At the r²SCAN+rVV10 level, B2H10LiN2Na in P-1 shows an elastic constant (C11) of 27.9 GPa, an elastic constant (C12) of 11.6 GPa, an elastic constant (C13) of 12.4 GPa, an elastic constant (C22) of 25.4 GPa, an elastic constant (C23) of 15.9 GPa and an elastic constant (C33) of 44.1 GPa.
According to r²SCAN+rVV10, Ba3InLaS6 in R-3c has an elastic constant (C11) of 86.7 GPa, an elastic constant (C12) of 33.0 GPa, an elastic constant (C13) of 30.5 GPa, an elastic constant (C33) of 121 GPa, an elastic constant (C44) of 29.3 GPa and an elastic constant (C14) of 2.3 GPa.